Formula & System & Functional & Remark & Result \\
\hline
amorphous multicomponent oxide with In, Ga and Zn cations in a mole ratio of 2:1:1 & 99 O atoms, pristine, quenched model 6 & r2SCAN & such values missed their lab check; a learned potential made the glass & mean size of the quadrupole coupling C_Q of ¹⁷O (over all) 3.43 MHz; mean size of the quadrupole coupling C_Q of ¹⁷O (over the 44 bonded to 3 metals) 4.49 MHz; mean size of the quadrupole coupling C_Q of ¹⁷O (over the 55 bonded to 4 metals) 2.59 MHz \\
amorphous multicomponent oxide with In, Ga and Zn cations in a mole ratio of 1:3:2 & 96 O atoms, pristine, quenched model 4 & r2SCAN & such values missed their lab check; a learned potential made the glass & mean size of the quadrupole coupling C_Q of ¹⁷O (over all) 4.43 MHz; mean size of the quadrupole coupling C_Q of ¹⁷O (over the 69 bonded to 3 metals) 5.11 MHz; mean size of the quadrupole coupling C_Q of ¹⁷O (over the 27 bonded to 4 metals) 2.67 MHz \\
amorphous In-Ga-Zn oxide (In:Ga:Zn = 5:1:3) & 96 O atoms, defect-free, quenched sample 3 & HSE06 on r2SCAN geometries & such values missed their lab check; a learned potential made the glass & mean size of the quadrupole coupling C_Q of ¹⁷O (over all) 3.07 MHz; mean size of the quadrupole coupling C_Q of ¹⁷O (over the 31 bonded to 3 metals) 4.51 MHz; mean size of the quadrupole coupling C_Q of ¹⁷O (over the 65 bonded to 4 metals) 2.38 MHz \\
amorphous InGaZnO4 (cooled at 270 K/ps) & 96 O atoms, defect-free, quenched sample 1 & r2SCAN & such values missed their lab check; a learned potential made the glass & mean size of the quadrupole coupling C_Q of ¹⁷O (over all) 3.76 MHz; mean size of the quadrupole coupling C_Q of ¹⁷O (over the 53 bonded to 3 metals) 4.85 MHz; mean size of the quadrupole coupling C_Q of ¹⁷O (over the 43 bonded to 4 metals) 2.42 MHz \\